Simulation summary

| Compound | Symmetry | System | Method | Result |
|---|---|---|---|---|
| Cd(C2H6OS)2(SCN)2 | P-1 | electrons in the conduction band | r2SCAN+SOC | Seebeck coefficient at 900 K and a carrier concentration of 1e+18 cm⁻³ -772 uV/K; Seebeck coefficient at 900 K and a carrier concentration of 1e+19 cm⁻³ -573 uV/K; Seebeck coefficient at 900 K and a carrier concentration of 1e+20 cm⁻³ -375 uV/K; Seebeck coefficient at 900 K and a carrier concentration of 1e+21 cm⁻³ -174 uV/K |
| ErInNi | P-62m | - | r2SCAN | electrical resistivity along the a axis at 300 K 69 μΩ-cm; c-axis resistivity at 300 K 26 μΩ-cm |